First-principles data

We ran hybrid DFT (HSE06) on the (0 0 1) facet of Cu3V2O11 (space group C2/m, monoclinic) (outermost layer a half layer of O, subsurface 2 O, V and O, from the bulk band edges) and found that its conduction band minimum below the vacuum level is 7.00 eV.
We ran DFT (r2SCAN) on the (110) surface of AgGaSeS (space group Cc) (ending in Se over Ga, from the bulk band edges) and found that its conduction band minimum below the vacuum level is 4.59 eV.
When the (1 0 1) facet of scheelite-type VScO4 (outermost layer O, subsurface O, V and O, from the bulk band edges) is calculated with hybrid DFT (HSE06), the conduction band minimum below the vacuum level is 6.31 eV.
We ran DFT (r2SCAN) on the (0 1 0) facet of γ-V2Cu2O7 (outermost layer O, subsurface O and Cu2O, from the bulk band edges) and found that its conduction band minimum below the vacuum level is 5.86 eV.